Computed values

| formula | symmetry | system | functional | remark | result |
|---|---|---|---|---|---|
| Cu₂In₃Ga | P4̄m2, No. 115 | neutral In vacancy (VIn) (site 2 of 3), 24-atom cell, from the pure elements | SevenNet-l3i5 (machine-learned potential) | - | formation energy 0.9 eV |
| Ta₃Ni | Pm3̄n, No. 223 | neutral interstitial N (Nᵢ), 32-atom cell, Ni-rich | DFT (PBEsol) | - | formation energy -0.7 eV |
| CaAg₂GeS₄ (100) surface | I222, No. 23 | 16.9 Å film | DFT (PBEsol) | - | CBM depth below vacuum 4.6 eV |
| MgCdZn6O8 | P3m1 | neutral Cd-on-Zn antisite (site 2 of 2), 32-atom cell, from the pure elements | WC | doubtful: it includes the strain energy of another functional's geometry | formation energy 1.3 eV |
| HfSiO4 | I41/amd | Re substituting for Si, 25% Re | PBEsol+SOC | - | total magnetic moment per cell 2.974 Bohr magnetons; maximum local spin moment 2.096 Bohr magnetons; maximum absolute local orbital moment 0.114 Bohr magnetons |
| Sc₄AsTe₃ | Cmmm, No. 65 | Ni at the As position (NiAs), 1 in 4 | DFT (r2SCAN) | - | a-axis lattice constant 8.256 angstrom; cell length b 11.61 angstrom; lattice constant c 4.062 angstrom; mean dopant-site bond length (CN = 6) 2.493 angstrom; relative change in volume per atom 0.075 % |
| Nb₂Ru₃Al | P4/mmm, No. 123 | neutral Ru vacancy (VRu) (8-fold site), 24-atom cell | hybrid DFT (HSE06) | - | DOS near E_F (about ±0.4 eV) 0.329 states/eV per atom |
| In₆P₃As₂Sb | P1, No. 1 | Ge at the As position (GeAs), 1 in 6 | r2SCAN+D3(BJ)-ATM+SOC | doubtful: it includes the strain energy of another functional's geometry | energy of substitution 1.4 eV |
| La₄AgZn₃ | P4/mmm, No. 123 | Y at the La position (YLa) (next to 4 Ag, 6 La and 4 Zn), 1 in 16 | HSE03 | - | DOS near E_F (about ±0.4 eV) 0.841 states/eV per atom |
| IrB | Pnma | (010) surface, 3.8 Å film | DFT (PBEsol) | - | calculated energy gap 0.0 eV |
| V2CrGaO6 | R3 | Pb substituting for V (site 1 of 2), 1 in 8 | DFT (PBEsol) | - | DOS near E_F (about ±0.4 eV) 0.443 states/eV per atom; spin polarization around the Fermi energy 95.72 %; total magnetic moment per cell 1 Bohr magnetons; maximum local spin moment 2.203 Bohr magnetons |
| MgZnSiGeO₆ | Cm, No. 8 | - | DFT (PBEsol) | - | electron effective mass 0.29 m₀ |
| Bi₃Te₂Se₂ (110) surface | C2/m, No. 12 | 8.3 Å film | DFT (PBEsol) | - | valence band maximum below the vacuum level 4.2 eV |
| Ag3Al5 | P4/mmm | - | PET-OMat-S (machine-learned potential) | - | V/N 17 Å³/atom |
| InGaPSb | P-4m2 | Si substituting for Sb (next to 4 Ga), 1 in 8 | DFT (LDA) | doubtful: it includes the strain energy of another functional's geometry | energy of substitution 0.6 eV |
| Co2Al3 | I4/mmm | - | DFT (PBEsol) | - | stiffness matrix element C13 124.3 GPa; stiffness matrix element C33 207.6 GPa; stiffness matrix element C44 130.8 GPa; maximum local spin moment 0.563 Bohr magnetons; Poisson's ratio (Voigt–Reuss–Hill average) 0.270; longitudinal acoustic velocity (polycrystalline average) 7.131 km/s |
| MgGa2Al2 | I4/mmm | neutral Mg vacancy, 45-atom cell | hybrid DFT (HSE06) | - | DOS near E_F (about ±0.4 eV) 0.250 states/eV per atom |
| RhNi₂Zn₃ | P4/mmm, No. 123 | - | MACE-MPA-0 (machine-learned potential) | - | stiffness matrix element C44 94.73 GPa; Poisson's ratio (Voigt–Reuss–Hill average) 0.332 |
| rubidium hexafluorobismuthate (RbBiF₆) | R3̄, No. 148 | (112̄0) surface plane, 3.9 Å film | TM | - | valence band maximum below the vacuum level 9.6 eV |
| Na₂SrO₂ (112̄0) surface | P3̄m1, No. 164 | 9.4 Å film | hybrid DFT (HSE06) | - | valence band maximum below the vacuum level 4.3 eV |
| PtS | P42/m | Co substituting for Pt (site 3 of 3), 6.25% Co | BLYP | - | total magnetic moment per cell 1.001 Bohr magnetons; maximum local spin moment 0.999 Bohr magnetons |
| Ag₈Cu (010) surface | P1̄, No. 2 | 9.7 Å film | hybrid DFT (HSE06) | doubtful | DOS near E_F (about ±0.2 eV) 0.278 states/eV per atom |
| Al₂CS | I4̄2d, No. 122 | - | HISS | - | calculated minimum vertical band gap 2.979 eV; hole effective mass (harmonic mean over directions) 0.510 m₀ |
| Nb₄Au (001) surface | C2/m, No. 12 | 5.4 Å film | DFT (r2SCAN) | - | DOS near E_F (about ±0.2 eV) 1.032 states/eV per atom |